Calculated properties

compound; space group; functional; result
tetragonal NiRhPtZn; I-4m2; r2SCAN; "total DOS at the Fermi energy calculated with SOC 0.51 per eV per atom; cohesion energy calculated with SO coupling 4.39 eV atom⁻¹"
tetragonal La2Pt3AuGe4; P-4m2; r2SCAN; total DOS at the Fermi energy calculated with SOC 0.45 per eV per atom
SrGaSn3; C2/m; r2SCAN; total DOS at the Fermi energy calculated with SOC 0.38 per eV per atom
hexagonal YbNi2Zn3; P6/mmm; r2SCAN; total DOS at the Fermi energy calculated with SOC 1.01 per eV per atom